Calculated properties

| crystal | case | functional | remark | bond dissociation energy at 298 K (as an enthalpy) [kJ mol⁻¹] | ΔS(298 K, 1 bar) for the reaction [J/(mol K)] |
|---|---|---|---|---|---|
| gas-phase reaction ZrCl3(NC4H8) → ZrCl3 + NC4H8 | NC4H8: pyrrolidino | PBE0-D3(BJ) | not checked against measurements | 359.6 | 168 |